DFT results

With SOGGA, we obtain for CaMn2NAs (Cmcm) a magnetic moment per atom of 0.0 μB per atom.
Calculations on PdPt5Fe2 (I4/mmm) with r2SCAN (remark: not the ground state) yield a mean atomic volume of 15 A^3/atom.
With PET-OMAD-S (machine-learned potential), we obtain for KNaLi2Be4Sb4 (C2/m) a Debye characteristic temperature from elastic data of 284.8 K.
Calculations on Ta3As (Pm-3n) with MACE-MPA-0 (machine-learned potential) yield an E_form of -0.2 eV/atom.
With PBEsol, we obtain for Mg2Cd2STe3 (Pmm2) an E_form of -0.7 eV/atom.
Calculations on LaBiRuAlO6 (R3) with BEEF-vdW yield a mean atomic volume of 12 A^3/atom.
Calculations on Ge2BiSbSe5 (Cm) with MGGAC yield a calculated smallest valence-to-conduction band gap at the same k-point of 0.602 eV.
Calculations on Na5LiTePo2 (Imm2) with PBEsol yield a Voigt–Reuss–Hill shear modulus of 9.94 GPa, a polycrystalline Young's modulus (Hill) of 25.42 GPa, a maximum phonon frequency at Γ (simulation cell) of 233.9 1/cm, an E_mix (ref. Na6TePo2 and Li6TePo2, both Immm) of 18.32 meV/atom, a ν_VRH of 0.278 and a longitudinal acoustic velocity (polycrystalline average) of 2.890 km s⁻¹.
Calculations on InAl4PAs4 (R3m) (uniaxial strain ∥ [0001]: -0.75%) with r2SCAN yield a cell length a of 4.049 angstrom, a c lattice constant of 49.28 angstrom, a mass density of 3.940 g/cm^3, an average nearest-neighbour interatomic distance of 2.441 angstrom, a shortest center-to-vertex distance in the P coordination polyhedron of 2.369 angstrom and a longest P bond length in the first coordination shell of 2.442 angstrom.
Calculations on BaCuAs2 (R-3m) with HSE06 (remark: doubtful) yield an average Fermi velocity of 5.766 10⁵ m/s.
Calculations on NiAs-type SnCu (P63/mmc) (+4.5% shear strain between [0001] and [11-20]) with LDA yield a density of states within about 0.2 eV of the Fermi energy of 0.325 states/eV per atom, an average Fermi velocity of 11.48 10⁵ m/s, a total energy per atom referenced to zero strain of 6.545 meV/atom and a shearing stress of 2.650 GPa.
With rigid-ion Morse (force field), we obtain for MgAl2O4 spinel (Fd-3m) (+0.8% uniaxial strain along [110]) a total energy per atom referenced to zero strain of 0.405 meV/atom and a uniaxial stress (tension positive) of 1.720 GPa.
With LDA, we obtain for TeS2 (R-3m) (-2% (0001) biaxial strain) a total energy per atom referenced to zero strain of 6.925 meV/atom and a mean in-plane stress σ∥ (positive = tensile) of -2.438 GPa.
With HSE06, we obtain for Ti3Fe3Ir3InGa2 (Imm2) an E_form of -0.5 eV/atom.
With LDA, we obtain for MgCdSe2 (Cm) an E_mix (ref. CdSe and MgSe, both F-43m) of 3.767 meV/atom.
With PBEsol, we obtain for Mo2CuGa (Pmmm) (on the lattice of V2CuGa) (remark: without LO-TO splitting) a top zone-centre optical mode of 313 1/cm.
With SevenNet-l3i5+D3(BJ) (machine-learned potential), we obtain for PN2F5 (P1) (remark: doubtful: it relaxed to a cell whose proportions differ from the given one's by over 8%) an E_form of -1.9 eV/atom.
Calculations on K6Ag2IBr3 (C2) with HSE06 yield a mean atomic volume of 41 A^3/atom.
With HSE06, we obtain for MgRu2B2 (P4/mbm) an E_form of -0.4 eV/atom.
With PBEsol, we obtain for CdZn5S4Se2 (P3m1) (+6.75% shear strain between [0001] and [11-20]) (remark: doubtful) an εs of 10.
With r2SCAN+SOC, we obtain for AuCu (P213) a density of states within about 0.2 eV of the Fermi energy of 0.339 states/eV per atom.
With GFN1-xTB (tight binding), we obtain for SnGe (F-43m) (+3% (001) biaxial strain) a mean atomic volume of 29 A^3/atom.
With r2SCAN+rVV10, we obtain for Cd4MgS5 (R3m) (remark: doubtful: it includes the strain energy of another functional's geometry) an E_form of -1.0 eV/atom.
With revTPSS, we obtain for MgCdZn2S3Se (Cm) (remark: doubtful: it includes the strain energy of another functional's geometry) an E_mix (ref. Cd2Zn2S3Se and Mg2Zn2S3Se, both Cmm2) of 0.059 meV/atom.